La₂Cu₃GaGe₄ (P4̄m2), indium incorporated on the germanium sublattice (site 1 of 3), 1 out of 16 by SOGGA => N(E) within ~0.4 eV of EF 0.280 states/eV per atom
CuAl₇ (P1), neutral aluminum-site vacancy (next to 11 Al and 1 Cu), 32 atoms/cell by DFT-HSE06 => N(E) within ~0.4 eV of EF 0.294 states/eV per atom